Computed values

When a slab model of the monoclinic ZrO2 (010) surface (P21/c, free-standing, 6 cation layers) (clean film held at -3% biaxial lattice strain) is calculated with r2SCAN+rVV10 (remark: this method missed its lab check), the cation interlayer relaxation Δd_1,2 vs. bulk (counted from the surface inward, top and bottom averaged) is -7.1 %, the cation interlayer relaxation Δd_2,3 vs. bulk (counted from the surface inward, top and bottom averaged) is 2.0 % and the cation interlayer relaxation Δd_3,4 vs. bulk (counted from the surface inward, top and bottom averaged) is -0.6 %.

We ran r2SCAN+rVV10 on a free-standing (100) film of 8 cation layers cut from tetragonal (P42/nmc) Hf0.5Zr0.5O2 (indexed on a 3.6 × 3.6 × 5.2 Å cell, Hf and Zr in alternate planes, with 3 H2O taken up on each face per 37 Å² cell) (remark: not checked against measurements; it may have no barrier to the lower form; only metastable) and found that its cation interlayer relaxation Δd_1,2 vs. bulk (counted from the surface inward, top and bottom averaged) is -16.1 %, its cation interlayer relaxation Δd_2,3 vs. bulk (counted from the surface inward, top and bottom averaged) is 11.6 %, its cation interlayer relaxation Δd_3,4 vs. bulk (counted from the surface inward, top and bottom averaged) is -6.0 % and its cation interlayer relaxation Δd_4,5 vs. bulk (counted from the surface inward, top and bottom averaged) is 5.2 %.

When a free-standing (100) film of 8 cation layers cut from tetragonal (P42/nmc) HfO2 (indexed on a 3.6 × 3.6 × 5.2 Å cell, 1×2 cell, bare) is calculated with r2SCAN+rVV10 (remark: this method missed its lab check; it may have no barrier to the lower form; only metastable), the Δd_1,2/d_bulk (cation layers counted from the higher-vacuum-level face) is -16.2 %, the Δd_2,3/d_bulk (cation layers counted from the higher-vacuum-level face) is 10.3 %, the Δd_3,4/d_bulk (cation layers counted from the higher-vacuum-level face) is -5.2 %, the Δd_4,5/d_bulk (cation layers counted from the higher-vacuum-level face) is 6.5 %, the Δd_5,6/d_bulk (cation layers counted from the higher-vacuum-level face) is -8.5 % and the Δd_6,7/d_bulk (cation layers counted from the higher-vacuum-level face) is 18.6 %.